When an O atom (bonded to 2 In and 2 Zn; 3.24 Å from the defect) at an O vacancy holding one H (charge +1; as H on metal; the missing O was bonded to 1 In, 1 Ga and 1 Zn; nearest metals Ga at 1.9 Å, Zn at 2.3 Å, In at 2.6 Å, Zn at 3.0 Å and In at 3.5 Å) in amorphous In-Ga-Zn-O (In:Ga:Zn = 4:2:3) is calculated with r²SCAN (remark: not checked against measurements; a learned potential made the glass; without the cell's charged background, about 0.2 eV higher per unit of positive charge; with the core hole its sign may differ), the initial-state oxygen 1s core-electron binding energy minus its mean value in the film without defects is 0.43 eV and the initial-state contribution to the O 1s binding energy shift, referenced to the same atom with no defect present is 0.10 eV.
We ran scalar-relativistic ωB97M-V on a pair of neutral Ge and Ru atoms in vacuum (lowest electronic state found, head-on collision, by centre-of-mass energy) (remark: not checked against measurements) and found that its classical turning point at 1 eV is 1.731 Å, its classical turning point at 3 eV is 1.666 Å, its classical turning point at 10 eV is 1.525 Å, its classical turning point at 30 eV is 1.336 Å, its classical turning point at 100 eV is 1.092 Å and its classical turning point at 300 eV is 0.853 Å.
We ran r²SCAN on an In atom (bonded to 6 O; 3.79 Å from the defect) at an O vacancy (charge +2; the missing O was bonded to 1 In and 3 Zn; nearest metals Zn at 1.9 Å, Zn at 2.1 Å, In at 2.6 Å, Zn at 2.9 Å and Ga at 3.3 Å) in a-InGaZnO4 (cooling rate 270 K/ps) (remark: such values missed their lab check, which had only other elements; a learned potential made the glass; includes a lasting rearrangement of the glass; the sign means little, as η is near 1) and found that its ¹¹⁵In nuclear quadrupole coupling constant (C_Q) is 203 MHz and its electric-field-gradient (EFG) asymmetry η is 0.98.
When the gas-phase dissociative electron attachment e⁻ + MeCpH → MeCp⁻ + H (parent molecule: 1-methylcyclopentadiene) is calculated with B2GP-PLYP-D3(BJ)//ωB97X-D3(BJ) (remark: not checked against measurements), the 0 K thermochemical threshold energy is 1.70 eV.
When a 3-atom Mo cluster on α-cristobalite SiO2(101) with 4.9 single silanols per nm² is calculated with r2SCAN+rVV10 (remark: this method missed its lab check; reactions weren't searched for, so a lower one may exist), the energy difference E(surface bonds broken) − E(lowest intact form) is -2.27 eV.
We ran r2SCAN ΔSCF on r2SCAN+rVV10 geometries on an F atom (bonded to Ti of the surface) of adsorbed atomic F on bare C54-TiSi2(001) (coverage 0.64 per nm²) (remark: not checked against measurements; the thin slab distorts; the surface is metastable, as it has a lower form) and found that its F 1s core-electron binding energy shift (ΔCEBE) relative to F bound to H in an isolated HF molecule once the adsorbate-free substrate's work function is added is -6.76 eV, its initial-state component of the F 1s binding energy shift with respect to F bound to H in gaseous HF, vacuum-referenced by adding the adsorbate-free surface's work function is -1.46 eV and its core-hole screening part of the F 1s CLS relative to F bonded to H in an isolated HF molecule, with the pre-adsorption surface work function added to the binding energy is -5.30 eV.
When Si-site-doped SiGe (F-43m) with 3.7×10²⁰ Al atoms per cm³ (1.56% of that sublattice) (ordered alloy, periodic array of neutral dopants, at the undoped r2SCAN lattice, no spin-orbit coupling) is calculated with TASK on r2SCAN geometries (remark: not checked against measurements), the Ec(L) − E_CBM in the undoped host is 0.541 eV and the change from undoped to doped in the band-edge-referenced energy of the L conduction valley is -0.001 eV.
We ran HSE06 on r2SCAN geometries on an H atom (neighbours Ga at 1.91 Å (which has 4 O), In at 2.43 Å (4 O); nearest O at 2.13 and 2.41 Å) with the most spin in its sphere at interstitial H (charge 0; as H on metal; nearest metals Ga at 1.9 Å, In at 2.4 Å, In at 2.5 Å, In at 2.6 Å and Ga at 2.9 Å) in amorphous In-Ga-Zn oxide (In:Ga:Zn = 3:2:1) (remark: a learned potential made the glass; this form is never the stable one in HSE06) and found that its s contribution to the local spin moment in the PAW sphere is 0.281 electrons.
When the reaction (Cp)* → CHCHCHCHCH* on Si-terminated CoSi2(111) is calculated with harmonic transition-state theory on rev-vdW-DF2 (remark: this method missed its lab check on barriers), the log10 of the rate constant of the forward reaction in s⁻¹ at 200 °C is 3.6, the log10 of the rate constant of the forward reaction in s⁻¹ at 300 °C is 5.2, the log10 of the rate constant of the forward reaction in s⁻¹ at 400 °C is 6.3 and the base-10 logarithm of the reverse reaction rate constant in s⁻¹ at 300 °C is 4.7.
When the formation of adsorbed cyclopentadiene and H* from cyclo[CH2CH2CHCHCH]* on Ru(0001) is calculated with RPBE//rev-vdW-DF2, the activation energy from the adsorbed reactant is 0.40 eV.
When Si-terminated hexagonal MoSi2(10-11) with adsorbed SiH2Br is calculated with optB88-vdW//rev-vdW-DF2 (remark: the same calculation in rev-vdW-DF2 missed its lab check; some starts fell apart, so it may be short-lived), the formation energy relative to SiH4(g), HBr(g) and H2(g) is -1.49 eV.
When a pair made of substitutional S and substitutional N in diamond (carbon) (charge +1, C3v symmetry) is calculated with RPBE at r2SCAN's lattice, the average distance between the defect N atom and 3 neighboring C atoms is 1.448 Å and the average distance between the defect S atom and 3 neighboring C atoms is 1.680 Å.
When an Al atom (bonded to O and 2 C, and to N of the surface) of intact adsorbed AlMe2(OiPr) on amorphous Si3N4 with 4.3 NH2 and 4.3 NH per nm² (coverage 0.86 per nm²) is calculated with HSE06 ΔSCF on r2SCAN+rVV10 geometries (remark: not checked against measurements; one small patch, and a learned potential made the glass; the surface is metastable, as it has a lower form), the Al 2p3/2 BE shift from Al coordinated to O and 2 C in dimethylaluminum isopropoxide (DMAI) vapor is -2.66 eV.
When wurtzite Ga0.75Sc0.25N with compensating vacancies on 2.08% of the cation sites and compensating vacancies on 2.08% of the N sites (stress-free, one quasi-random Ga35Sc12N47 cell) is calculated with r2SCAN+rVV10 (remark: not checked against measurements), the electromechanical coupling coefficient k_t² is 6.4 %.
We ran HSE06-D3(BJ)//r2SCAN+rVV10 on the reaction Si-H* + SiMe3(NMe2) → Si-SiMe3* + HNMe2 (ligand exchange on a hydrogen-ended surface) on Si(110), with one H on each top Si atom (1.25 nm² cell) (remark: not checked against measurements) and found that its Ea from the adsorbed state is 1.55 eV, its apparent barrier referenced to separated reactants is 1.04 eV, its reverse reaction barrier relative to the adsorbed product state is 1.26 eV and its overall kinetic barrier for reaction and desorption (largest cumulative climb between any state and a later one) is 1.55 eV.
We ran r2SCAN+rVV10 on the reaction MoO2(acac)2 → MoO(acac)2* + O* (MoO2(acac)2 = bis(acetylacetonato)dioxomolybdenum) at a full inhibitor layer of acetylacetone (enol) (bound by Hacac → C5H7O2* + ½ H2; 3.3 per nm²) on bare (110) face of molybdenum (1.54 nm² cell) (remark: not checked against measurements; the inhibitors move aside, over an unknown barrier) and found that its reaction energy from the separated reactants to the adsorbed products is -0.62 eV.
We ran DFT-LDA on Gd-doped zinc-blende GaN (16.7% of cations replaced) (stress-free, one quasi-random Ga40Gd8N48 cell) (remark: not checked against measurements) and found that its relative energy with respect to the wurtzite phase is 40.6 meV per formula unit.
We ran HSE on P replacing O in beta-gallium sesquioxide (space group C2/m, #12) (charge 0, spin 1/2, on the O site with 3 Ga at a mean 1.91 Å, about Cs symmetry, nucleus: O with 3 Ga at 1.85 to 1.95 Å, 2.83 Å from the atom with the most spin, mean of 2 alike) (remark: this charge is never the stable one) and found that its atomic p spin population ρp (PAW sphere) is 0.042 electrons.
When the second transition state in the aqueous cleavage of the Si-O bond of SiF3-OB(OH)2 (a cluster model of borosilicate glass) by HF2⁻ (3 further explicit waters, etchant at 1 mol/L, associative path; at this point: Si-O forms and H transfer) is calculated with B3LYP-D4/C-PCM, the Si–O_LG distance (LG: leaving group) is 1.670 Å, the absolute value of the imaginary frequency is 89 1/cm, the bond-forming Si–O distance is 2.919 Å and the angle of the bond being formed to the leaving-group bond is 74 degrees.
When N on O's site in amorphous Ga-Zn oxide (Ga:Zn = 1:5) (at an O site originally bonded to Zn at 1.88 Å, Zn at 1.90 Å, Ga at 1.98 Å) is calculated with r²SCAN (remark: a learned potential made the glass; not checked against measurements, and a related check on crystals missed; one site in one model; includes a lasting rearrangement of the glass), the charge-state transition level (-/+) referenced to the VBM is 0.98 eV.
We ran r2SCAN + T-matrix and Boltzmann transport on interstitial Ni in zinc-blende BP (space group F-43m) (neutral, 1e20 defects/cm³) (remark: this method missed its lab check) and found that its κ_lat(200 K) is 311 W/(m·K), its κ_lat(400 K) is 171 W/(m·K) and its κ_lat(600 K) is 120 W/(m·K).
When magnesium-doped Hf0.5Zr0.5O2, antipolar orthorhombic phase (Pbca), 3.12% of cation sites doped, 1.56% of oxygen sites vacant as compensation (stress-free, one quasi-random Zr16Hf15MgO63 cell) is calculated with r2SCAN+rVV10 (remark: not checked against measurements), the calculated VBM–CBM gap (counting any defect levels) is 4.3 eV.
We ran B3LYP-D4/C-PCM on the aqueous cleavage of the Si-Si bond of Si(OH)3-SiH3 (a cluster model of silicon) by HF with H3O⁺ (3 further explicit waters, etchant at 1 mol/L, its parts already together, associative path) (remark: this method missed its lab check) and found that its Gibbs free energy increase at 25 °C between the two points that define the ωB97M-V barrier is 112.4 kJ/mol.
We ran PBE0-D3(BJ)//ωB97X-D3(BJ) on the gas-phase dissociative electron attachment e⁻ + GeMe3(OH) → GeMe3 + OH⁻ (remark: not checked against measurements) and found that its 0 K thermochemical threshold energy is 2.82 eV.